{"compound": "tetragonal Zr4PdAu", "space_group": "I422", "method": "DFT-LDA", "formation energy [eV/atom]": -0.46}
{"compound": "trigonal Ba3SrTaNbS9", "space_group": "P3m1", "method": "MACE-MPA-0 (machine-learned potential)", "formation energy [eV/atom]": -1.50}
{"compound": "orthorhombic ScCoIr2B2", "space_group": "Cccm", "method": "hybrid DFT (HSE06)", "formation energy [eV/atom]": -0.64}
{"compound": "rhombohedral BaMgTe2", "space_group": "R-3m", "method": "PET-OMAD-S (machine-learned potential)", "formation energy [eV/atom]": -1.24}
{"compound": "monoclinic Rb2PbCd2Te4", "space_group": "C2/m", "method": "PET-MAD-S 1.6 (machine-learned potential)", "formation energy [eV/atom]": -0.85}
{"compound": "triclinic Ti2S4Br3Cl", "space_group": "P1", "method": "r2SCAN+D3(BJ)", "formation energy [eV/atom]": -1.31}
{"compound": "tetragonal AgInSnSe4", "space_group": "I-4", "method": "DFT (r2SCAN)", "formation energy [eV/atom]": -0.49}
{"compound": "LiCuSe", "space_group": "F-43m", "method": "DFT (PBEsol)", "formation energy [eV/atom]": -0.64}
{"compound": "monoclinic Sr2YAgTe4", "space_group": "P2/m", "method": "DFT (r2SCAN)", "formation energy [eV/atom]": -1.50}
{"compound": "monoclinic Pb2Cd2S3Te", "space_group": "Pm", "method": "SCAN+rVV10", "formation energy [eV/atom]": -0.52}
{"compound": "SnGeP2", "space_group": "I-42d", "method": "MS0", "formation energy [eV/atom]": 0.23}
{"compound": "orthorhombic Sr2AgGa3", "space_group": "Pmm2", "method": "hybrid DFT (HSE06)", "remark": "doubtful: it includes the strain energy of another functional's geometry", "formation energy [eV/atom]": -0.42}
{"compound": "rhombohedral Na2HfTeO6", "space_group": "R-3", "method": "RPA@r2SCAN", "formation energy [eV/atom]": -2.30}
{"compound": "Cs3K2AgSb2", "space_group": "R-3m", "method": "DFT-LDA", "formation energy [eV/atom]": -0.47}
{"compound": "CuPt-ordered In2AsSb", "space_group": "R3m", "method": "PET-OMAD-S (machine-learned potential)", "formation energy [eV/atom]": -0.11}
{"compound": "hexagonal Ba2Zn2SiGa", "space_group": "P-6m2", "method": "hybrid DFT (HSE06)", "remark": "doubtful: it includes the strain energy of another functional's geometry", "formation energy [eV/atom]": -0.35}